Computed values

diamond cubic silicon, Pt_Si, zero net charge by DFT (r2SCAN) (remark: rough, as its electronic state depends on the k-points; rough, as an atom is too loosely held to be harmonic) -> Pt–Si bond-stretching stiffness for each of the 3 Si atoms closest to Pt 8.5 eV/Å², bond-stretching force constant k between Pt and its 4th closest Si atom 9.3 eV/Å²